At the r2SCAN+rVV10 level, Co(0001) on top of BaWO4(001) (remark: this method failed a lab check: a work of adhesion's change between two substrates) shows a work of separation of 0.69 J/m², a work of adhesion (at most twice the metal's surface energy) of 0.69 J/m² and a contact angle of 137 degrees.

At the r2SCAN+rVV10 level, F-43m GaN(110) on Ia-3 Y2O3(110) shows a work of separation of 1.63 J/m², a shortest distance across of 1.86 Å and an interface dipole of 2.18 eV.

According to r2SCAN+rVV10, Cr(110) on top of YAlO3(100) (remark: this method failed a lab check: a work of adhesion's change between two substrates) has a work of separation of 2.09 J/m², a work of adhesion (at most twice the metal's surface energy) of 2.09 J/m² and a contact angle of 110 degrees.

According to r2SCAN+rVV10, Ni(111) on OsO2(110) (rutile structure) has a work of separation of 2.41 J/m², a work of adhesion (at most twice the metal's surface energy) of 2.41 J/m², a contact angle of 91 degrees and a spacing of 1.39 Å.